DFT results

Q: What does r2SCAN give for Fe₆Al₂B (Fm3̄m, cubic)?
A: The volume is 12 Å³/atom.